Computed values

Within DFT (r2SCAN), interstitial F at the Si-terminated CoSi2(111)/Ta-terminated WC-type TaN(0001) coincidence interface (one solute atom per 0.86 nm², matched at 7:12 surface cells, rotated by 10.9°, TaN strained by -2.2% and -2.2%) (remark: not checked against measurements; an idealized interface, with no sites tried inside the TaN; the conductor would break within itself first) is found to have a free-surface segregation energy from its most stable form, which pushes one Co off its site into an interstice, in bulk CoSi2 (negative if bound) (solute on the CoSi2 fracture surface) of -3.16 eV.